Simulation summary

Task: estimate the r²SCAN+U result for the (110) surface of MnO2 in I4/m.
Answer: surface energy 0.96 J/m²

Task: estimate the r²SCAN result for the (20-3) face of monoclinic SrMg2Ga2N4 in C2/m, No. 12.
Answer: surface energy 1.10 J/m²

Task: estimate the r²SCAN result for the (010) face of orthorhombic NaGe2N3 in Cmc2_1, No. 36.
Answer: surface energy 1.53 J/m²

Q: What does r²SCAN give for the (110) face of cubic BaSbO3 in Fm-3m, No. 225?
A: The surface energy is 0.53 J/m².

Q: What does r²SCAN give for the (111) face of monoclinic ZrSnO4 in P2/c, No. 13?
A: The surface energy is 1.35 J/m².

Task: estimate the r²SCAN result for the (101) face of orthorhombic Y3Cu in Pnma, No. 62.
Answer: surface energy 1.16 J/m²

Task: estimate the r²SCAN result for the (10-14) surface of Mn2FeTaO6 in R3 (remark: may be polar).
Answer: surface energy 1.07 J/m²

Task: estimate the r²SCAN result for the (100) face of chalcopyrite MgSnAs2.
Answer: surface energy 0.74 J/m²

Q: What does r²SCAN give for the (110) face of tetragonal Sc4AuAl3 in P4/mmm, No. 123?
A: The surface energy is 1.29 J/m².

Q: What does r²SCAN give for the (100) face of cubic Ca4Rh7Bi6 in Im-3m, No. 229?
A: The surface energy is 1.10 J/m².

Q: What does r²SCAN give for the (331) surface of antifluorite Li2Te in Fm-3m?
A: The surface energy is 0.34 J/m².

Task: estimate the r²SCAN result for the (110) face of tetragonal Au7ZnAl2 in I4/mmm, No. 139 (remark: perhaps lowered by a distortion).
Answer: surface energy 0.80 J/m²

Q: What does r²SCAN give for the (101) face of tetragonal ReNi in P4/mmm, No. 123 (treated as non-magnetic)?
A: The surface energy is 2.51 J/m².

Q: What does r²SCAN give for the (011) face of orthorhombic Co2RhS4 in Imma, No. 74?
A: The surface energy is 1.17 J/m².

Task: estimate the r²SCAN result for the (105) face of tetragonal NbNi15Sb4 in P4/mmm, No. 123.
Answer: surface energy 1.77 J/m²

Q: What does r²SCAN give for the (100) face of orthorhombic Na2Zn2Si2O7 in Ama2, No. 40 (remark: may be polar)?
A: The surface energy is 1.25 J/m².